HSE06 hybrid DFT run on Ir2Ni in P-3m1, -2% uniaxial strain along [11-20] finished: theoretical Eg = 0.00 eV
PBEsol+D3(BJ) run on RbKMg2As2 in P4mm finished: formation enthalpy = -0.71 eV per atom
HSE06 hybrid DFT run on TaBiO5 in P4/n finished: cell volume per atom = 14.0 Å3/atom
DFT-LDA run on In2AlP2As in P-3m1 (remark: doubtful: it includes the strain energy of another functional's geometry) finished: formation enthalpy = -0.14 eV per atom